{"formula": "Cs2TaNbTe6", "sg": "Fm-3m", "xc": "r²SCAN", "compression modulus [GPa]": 48}
{"formula": "Pa8Ni6Sn", "sg": "R-3", "xc": "r²SCAN", "compression modulus [GPa]": 112}
{"formula": "ZrCu2Zn", "sg": "Fm-3m", "xc": "PBE", "compression modulus [GPa]": 124}
{"formula": "Ca2FeN2", "sg": "C2/m", "xc": "r²SCAN", "compression modulus [GPa]": 80}
{"formula": "VNiB2", "sg": "Pnma", "xc": "r²SCAN", "compression modulus [GPa]": 259}
{"formula": "AuCu3-type TmPt3", "xc": "PBE", "compression modulus [GPa]": 180}
{"formula": "SiNF", "sg": "P3m1", "xc": "r2SCAN+rVV10", "compression modulus [GPa]": 87}
{"formula": "BaTa2Se4", "sg": "Pmm2", "case": "no spin", "xc": "r²SCAN", "compression modulus [GPa]": 69}
{"formula": "V3CrAl2C2", "sg": "P3m1", "xc": "r²SCAN", "compression modulus [GPa]": 170}
{"formula": "TbPd2Zn", "sg": "Fm-3m", "xc": "PBE", "compression modulus [GPa]": 101}
{"formula": "sodium hexafluoroantimonate (NaSbF6)", "sg": "Fm-3m", "xc": "r²SCAN", "compression modulus [GPa]": 26}
{"formula": "IrAu4Zn5", "sg": "P4mm", "xc": "r²SCAN", "compression modulus [GPa]": 147}